r²SCAN gives LiYRuH6 (space group F-43m) a magnetic moment per atom of 0.00 μB/atom.
diffusion Monte Carlo on cohesion (with LDA's fixed nodes, against r2SCAN+rVV10) gives RbSe4 (space group Pbcm) a ΔE_coh (DMC − DFT) of -0.15 eV atom⁻¹.